Computed values

Task: estimate the DFT (LDA) result for the molybdenum rhenium sulfide MoReS₄ [Cm, no. 8] (remark: doubtful: it includes the strain energy of another functional's geometry).
Answer: heat of formation -0.79 eV/atom

Q: What does DFT-r2SCAN give for ordered RhSi₀.₅Ge₀.₅ [Pmc2₁, no. 26]?
A: The heat of formation is -0.68 eV/atom.

Q: What does DFT-r2SCAN give for a sheet of WTiTeSe3 (remark: doubtful: it includes the strain energy of another functional's geometry)?
A: The heat of formation is -0.69 eV/atom.

Q: What does RPBE give for the niobium tungsten selenide NbW₃Se₈ [Pmm2, no. 25] (remark: doubtful: it includes the strain energy of another functional's geometry)?
A: The heat of formation is -0.52 eV/atom.

Q: What does RPBE give for Ni3RuSi8 [Pm-3m]?
A: The heat of formation is -0.34 eV/atom.

Task: estimate the DFT (LDA) result for SnCSi₄ [Cm, no. 8] (remark: doubtful: it includes the strain energy of another functional's geometry).
Answer: heat of formation 0.45 eV/atom

Q: What does r²SCAN+rVV10 give for a nanosheet of BiSnSbTe₄ [R3m, no. 160] (number of layers: 1) (remark: doubtful: it includes the strain energy of another functional's geometry)?
A: The heat of formation is -0.18 eV/atom.

Q: What does vdW-DF2 give for C54 TiGe₂ (remark: doubtful: it includes the strain energy of another functional's geometry)?
A: The heat of formation is 0.03 eV/atom.

Task: estimate the PET-OMAD-S (machine-learned potential) result for CSi₃ [R3m, no. 160].
Answer: heat of formation 0.24 eV/atom

Task: estimate the PET-OMat-S+D3(BJ) (machine-learned potential) result for Bi₂SeS₂ [Pm, no. 6].
Answer: heat of formation -0.43 eV/atom

Task: estimate the PBE+D3(BJ) result for MoW₂S₃Se₃ [Cm, no. 8].
Answer: heat of formation -0.79 eV/atom

Task: estimate the DFT-PBE result for Hf6Al2CN [C2/m] (remark: doubtful: it includes the strain energy of another functional's geometry).
Answer: heat of formation -0.79 eV/atom